gas-phase reaction GaCl2(OMe) → GaHCl2 + HCHO
functional: PBE0-D3(BJ)
transition-state imaginary wavenumber (magnitude): 439 1/cm
R$_{TS}$(C-H) for bond breaking: 1.781 Å
R$_{TS}$(Ga-O) for bond breaking: 2.019 Å
transition-state Ga-H bond length (bond being formed): 1.636 Å

Σ9 (221)[1$\bar{1}$0] symmetric tilt boundary in fcc Au
functional: RPBE
remark: the same calculation in r2SCAN missed its lab check
grain boundary energy: 0.235 J m-2

surface decomposition of MoOI$_3$* to MoOI$_2$* + I* on the Si termination of Mo$_3$Si(110)
functional: harmonic transition-state theory on r2SCAN+rVV10//rev-vdW-DF2
remark: the same calculation in rev-vdW-DF2 missed its lab check on barriers
log10 k$_{fwd}$ (s⁻¹) at 200 °C: 9.6
log10 k$_{fwd}$ (s⁻¹) at 300 °C: 10.1
log10 k$_{fwd}$ (s⁻¹) at 400 °C: 10.5
log10 of the reverse reaction rate per site in s⁻¹ at unit coverages and 300 °C: 7.7

Si-I, Zn–vacancy pair (Zn$_\text{Si}$–V$_\text{Si}$), charge -2, spin 1, about C3v symmetry, nucleus: Si with 3 Si at 2.33 to 2.36 Å and 1 Zn at 2.38 Å, 4.33 Å from the atom with the most spin, mean of 3 alike
functional: r2SCAN on HSE06 geometries
remark: the isotropic part lacks core polarization
²⁹Si isotropic hyperfine coupling constant: -12.3 MHz
²⁹Si anisotropic hyperfine parameter b (with A∥ = a + 2b): -2.20 MHz

InGaZnO$_4$ (amorphous, quench rate = 270 K/ps), Ga atom (neighbours O at 1.82, 1.82, 1.84 and 1.92 Å; nearest metal In at 3.01 Å; 5.07 Å from the defect) at an O vacancy holding one H (charge 0; as H on metal; the missing O was bonded to 2 In and 2 Zn; nearest metals Zn at 1.9 Å, In at 2.0 Å, In at 2.5 Å, Zn at 2.8 Å and In at 3.5 Å)
functional: LAK on r2SCAN geometries
remark: not checked against measurements; a learned potential made the glass; the isotropic part lacks core polarization; this form is never the stable one in HSE06
⁶⁹Ga isotropic HFC constant: 27.4 MHz
smallest-magnitude principal value of the ⁶⁹Ga hyperfine tensor: 25.6 MHz
⁶⁹Ga hyperfine tensor eigenvalue of second-largest magnitude: 26.1 MHz
principal ⁶⁹Ga HFCC (largest in magnitude): 30.4 MHz

α-cristobalite SiO$_2$(101) surface with 4.9 single silanol groups per nm², C atom (in C7H9O2Si; bonded to 3 H and O) of the adsorbed product of the step O-SiPh(OMe)2* + H2O → O-SiPh(OH)(OMe)* + MeOH (earlier: SiPh(OMe)3 binds at O-H and loses OMe as MeOH), surface concentration Γ = 0.61 nm⁻²
functional: PBEsol ΔSCF on r2SCAN+rVV10 geometries
remark: not checked against measurements; the product may have lower forms
core-level C 1s binding-energy shift (relative to C bonded to 3 H and O in gaseous SiPh(OMe)3): -0.23 eV

aqueous conversion of [Si(C6H4O2)3]²⁻ (octahedral, singlet, ligand bound by 6 phenolic O) to [Si(C6H4O2)2(C6H5O2)(OH)]²⁻ (octahedral, singlet, ligand bound by 5 phenolic O, protonated at phenolic O), balanced by liquid water; ligand, in any protonation state: catecholate
functional: LC-ωPBE-D3(BJ)/SMD//B3LYP-D4 with no outer waters
remark: not checked against measurements
change in standard Gibbs free energy at 25 °C: 33.5 kJ mol⁻¹

the gas-phase reaction [Ti(CF3)4]2 → 2 Ti(CF3)4
functional: a collision-limit estimate on ωB97M-V//PBE0-D3(BJ)
remark: not checked against measurements; the functionals disagree widely; a species has a lower, rearranged form
maximum possible log10 k∞ at 200 °C, k∞ in s⁻¹: 0.9
maximum possible log10 k∞ at 300 °C, k∞ in s⁻¹: 4.6
maximum possible log10 k∞ at 400 °C, k∞ in s⁻¹: 7.1